Formula	Symmetry	System	Theory	Remark	Solution energy of Cu under Rh-rich conditions, relative to bulk Cu [eV]	Solution energy of Cu under Al-rich conditions, relative to bulk Cu [eV]
cubic RhAl	Pm-3m, #221	Cu replacing Al, chemical potentials bounded by the elemental phases or spontaneous vacancy formation, competing compounds not considered	RPBE on r2SCAN geometries	not checked against measurements	-0.59	1.00